Calculated properties

Q: What does DD-RSH-CAM with spin-orbit coupling give for BaIn$_{2}$Te$_{4}$ (Cccm, #66)?
A: The calculated DD-RSH-CAM E$_{g}$(min. direct) − E$_{g}$(fundamental) is 0.32 eV.

Q: What does DFT-r2SCAN give for CuBC$_{4}$N$_{4}$ (P$\bar{4}$3m, #215)?
A: The total magnetic moment per atom is 0.00 μ_B/atom.

Task: estimate the r2SCAN+rVV10 result for AuBi$_{3}$ (R$\bar{3}$m, #166).
Answer: mass density 11.80 g/cm^3, energy relative to competing phases 41 meV/atom, atomization energy per atom 2.82 eV atom⁻¹ and total DOS at the Fermi energy 0.47 per eV per atom

Task: estimate the derived from AMSET without the carriers' screening of phonons (r2SCAN's bands fitted to HSE06's, with spin-orbit coupling), and from the phonons' Boltzmann equation (r2SCAN) result for CuMg$_{2}$GaSe$_{4}$ (I$\bar{4}$2m, #121).
Answer: dimensionless figure of merit at 600 K, optimized over hole concentration, with the phonon thermal conductivity scaled from 300 K 0.175

Q: What does DFT-r2SCAN give for Mo$_{7}$Tc (P4/mmm, #123)?
A: The r2SCAN superconducting gap anisotropy on the Fermi surface is 39 %, the r2SCAN superconducting coherence length in the clean limit is 35 nm, the r2SCAN London penetration depth λ$_{L}$ in the clean limit is 40 nm, the r2SCAN-calculated λ × mean-squared phonon energy is 425 meV² and the α²F-weighted log-average phonon energy from r2SCAN is 21.3 meV.

Q: What does DFT-r2SCAN give for Ti$_{2}$Ga$_{3}$Al (Cmmm, #65)?
A: The mass density is 5.96 g/cm^3, the energy relative to competing phases is 5 meV/atom, the atomization energy per atom is 4.06 eV atom⁻¹ and the total DOS at the Fermi energy is 0.36 per eV per atom.

Q: What does DFT-r2SCAN give for Er$_{2}$Ti$_{2}$O$_{5}$S$_{2}$ (I4/mmm, #139) (remark: 4f moments left out)?
A: The total magnetic moment per atom is 0.00 μ_B/atom.

Q: What does the Wannier-Mott model (on r2SCAN's masses and permittivity) give for perovskite CaZrS$_{3}$ (Pnma, #62)?
A: The Wannier-Mott exciton binding energy is 0.043 eV and the Wannier-Mott exciton radius is 20.1 Å.

Q: What does r2SCAN+rVV10 give for InAl$_{4}$Sb$_{5}$(152) (Imm2, #44)?
A: The surface energy γ is 0.71 J m⁻².

Task: estimate the DFT-HSE06 result for Er$_{2}$TeO$_{6}$ (P4$_{2}$/mnm, #136) (remark: 4f levels left out).
Answer: calculated min. direct gap 4.80 eV and calculated band gap in the presence of spin-orbit coupling 4.80 eV

Q: What does r2SCAN, with independent particles give for La$_{4}$N$_{3}$H (Cmmm, #65)?
A: The thin-film extinction coefficient (k) at λ = 248 nm is 1.42 and the 248 nm refractive index (RI) of the film is 2.38.

Task: estimate the DFT-HSE06 result for Nd2MgSnO6 (P21/c).
Answer: enthalpy of formation -2.85 eV atom⁻¹